Calculated properties

According to ωB97M-V/C-PCM//B3LYP-D4, aqueous-phase scission of the molybdenum–oxygen bond in MoO2(OH)-OMoO2OH (a molecular model for MoO3) by HF (no further explicit waters, etchant at 1 mol/L, a path on which the metal first binds the new group) (remark: this method missed its lab check; includes the metal's uptake of water; the metal may hold too few waters; forms with a further bridge, which can be much lower, were left out) has a reactant-complex free energy at 25 °C, referenced to the free reactants of 21.7 kJ/mol, a relative Gibbs energy of TS1 (Mo-F bond forming and H transfer, 25 °C, separated reactants taken as zero) of 37.9 kJ/mol, a free energy at 25 °C of the intermediate with the bond unbroken and a new non-aqua ligand on the metal centre, relative to the isolated reactants of -23.0 kJ/mol, a ΔG_TS2 relative to the free reactants (Mo-O breaking, T = 25 °C) of 25.3 kJ/mol and a G(product complex) − G(separated reactants) at 25 °C of 25.3 kJ/mol.